Computed values

vdW-DF-C09 predicts that the Au$_{\mathrm{Ta}}$ defect (site 1 of 2) in 4Hb-tantalum disulphide (1 out of 12) has a density of states within about 0.4 eV of the Fermi level of 0.529 states/eV per atom.